First-principles data

When tetragonal BaCa2Ga (P4/mmm) is calculated with r2SCAN, the DOS(EF) is 0.67 per eV per atom.
When orthorhombic LaCo2In (Pmma) is calculated with r2SCAN, the DOS(EF) is 0.71 per eV per atom.
We ran r2SCAN on tetragonal CrMnFe2N (P4/mmm) and found that its DOS(EF) is 0.95 per eV per atom.
When monoclinic Ca2Ir2Zn3 (C2/m) is calculated with r2SCAN, the DOS(EF) is 0.45 per eV per atom.